First-principles data

compound & symmetry & case & method & result \\
\hline
Al1 Co3 V2 & P4/mmm & - & HSE12s & density of states within about 0.2 eV of the Fermi level 0.307 states/eV per atom; spin polarisation near the Fermi level 16.83 %; largest spin moment on one atom 2.053 μB \\
In1 Sn1 Sr1 & P6_3mc & cell parameters taken from SrHgSn & TASK & density of states within about 0.2 eV of the Fermi level 0.653 states/eV per atom \\
Al1 Au2 Zn1 & P6_3/mmc & - & GGA-PBEsol & density of states within about 0.2 eV of the Fermi level 0.205 states/eV per atom \\
Ag1 Mg1 Pd2 & P4/mmm & - & HSE & density of states within about 0.2 eV of the Fermi level 0.160 states/eV per atom; mean Fermi velocity 10.56 10⁵ m/s \\
Lu1 O6 Sr2 W1 & C2/m & shear strain of +4.5% between the [100] and [010] directions & r²SCAN & density of states within about 0.2 eV of the Fermi level 0.357 states/eV per atom; energy relative to the unstrained cell 4.185 meV/atom; shear stress 2.418 GPa \\
ScPt2Zn & P4/mmm & - & optB88-vdW & density of states within about 0.2 eV of the Fermi level 0.285 states/eV per atom; mean Fermi velocity 7.295 10⁵ m/s \\
Ag1 V5 & Cmmm & - & r2SCAN+SOC & density of states within about 0.2 eV of the Fermi level 0.882 states/eV per atom \\
Ba2Rh2Al & R-3m & - & GGA-PBEsol & density of states within about 0.2 eV of the Fermi level 0.794 states/eV per atom; elastic constant C11 61.38 GPa; elastic constant C12 9.63 GPa; elastic constant C13 0.74 GPa; elastic constant C33 16.28 GPa; elastic constant C44 -3.12 GPa \\